* Ti2InC (P63/mmc), element: In: r2SCAN, harmonic root-mean-square displacement of In along one axis at 298 K by r2SCAN 0.078 Å